Computed values

Hf₂Ti₃N₅ in R3̄m, (0001) biaxial strain, ε = +2% | GGA-PBEsol | N(E) within ~0.2 eV of EF: 0.393 states/eV per atom
In10SbP3As6 in P1, +1.5% shear strain between [001] and [100] | GGA-PBEsol | E_strain: 0.547 meV/atom | shearing stress: 0.449 GPa
Ca₂TiSnO₆ in P4mm, with the lattice vectors of Pb₂TiSnO₆ | r2SCAN meta-GGA (remark: doubtful) | electron effective mass: 0.77 m_e
ScInN₂ in C2/m, +1.6% uniaxial strain parallel to [001] | DFT-LDA | orientationally averaged effective hole mass (harmonic average): 0.519 m_e
NaCuH₂O₂ in C2 | GGA-PBEsol | calculated band gap Eg: 0.00 eV
TiPN₃ in Amm2 | GGA-PBEsol | Debye temperature from elastic constants: 618.9 K
Ge₂SiC in P3m1, ε_biax = +3% in the (0001) plane, all other strains zero | DFT-LDA (remark: doubtful) | N(E) within ~0.2 eV of EF: 0.135 states/eV per atom
In2CO in R3m | GGA-PBE (remark: without LO-TO splitting) | highest optical phonon frequency at Γ: 526 cm-1
cotunnite-type SrH2 in Pnma, -1.2% biaxial strain in the (001) plane | GGA-PBE | softest optical mode frequency at q = 0 (negative if unstable): 75.61 cm-1 | average ε∞: 4.110 | static refractive index n(0) averaged over directions: 2.027
Cd₂WMoO₈ in P2, +2.4% strain along [001], no Poisson relaxation | GGA-PBE (remark: doubtful) | orientationally averaged effective hole mass (harmonic average): 1.979 m_e
MnFePtNi in Pmm2, (010) biaxial strain, ε = +1% | GGA-PBE (remark: doubtful) | distance from nickel to the furthest atom in its first coordination sphere: 2.783 Å | strain perpendicular to the (010) plane: -1.219 %
Zn₂Ga₃AlO₈ in R3̄m | MACE-MPA-0 (machine-learned potential) | softest optical mode frequency at q = 0 (negative if unstable): 119.7 cm-1